DFT results

Formula & Symmetry & System & Method & Result \\
\hline
C & Fd-3m & Ge on C's site next to interstitial C, charge -1, spin 1/2, about Cs symmetry, nucleus: C with 3 C at 1.40 to 1.44 Å and 1 Ge at 1.81 Å, 1.4 Å from the atom with the most spin & PBEsol on HSE06 geometries & isotropic ¹³C hyperfine coupling constant -20.3 MHz; anisotropic ¹³C HFC A_aniso (A∥ = A_iso + 2A_aniso) -1.63 MHz; net spin within the atom's Voronoi cell 0.007 electrons \\
4H-silicon carbide & - & C(Si)–C(i), 4H polytype, charge +1, spin 1/2, on the quasi-cubic site of Si, about Cs symmetry, nucleus: C with 4 Si at 1.88 to 1.89 Å, 4.24 Å from the atom with the most spin, mean of 2 alike & DD-PBE0 on HSE06 geometries & isotropic ¹³C hyperfine coupling constant 10.5 MHz; anisotropic ¹³C HFC A_aniso (A∥ = A_iso + 2A_aniso) 1.41 MHz; net spin within the atom's Voronoi cell 0.014 electrons \\
alpha-alumina & R-3c, No. 167 & C(Al)–C(O), charge 0, spin 1/2, about C1 symmetry, nucleus: C with 1 C at 1.34 Å and 3 Al at 2.06 to 2.23 Å, part of the defect and with the most spin & HSE & isotropic ¹³C hyperfine coupling constant 46.2 MHz; anisotropic ¹³C HFC A_aniso (A∥ = A_iso + 2A_aniso) 67.4 MHz; net spin within the atom's Voronoi cell 0.695 electrons; l = 0 projected spin population in the atom's PAW sphere 0.020 electrons; site-projected net spin of p character (PAW sphere) 0.386 electrons \\